{"compound": "V3CSe3", "space_group": "P21/m", "method": "r2SCAN meta-GGA", "EFG Vzz (C) [×10²¹ V/m²]": -0.94, "quadrupole asymmetry parameter for carbon": 0.40}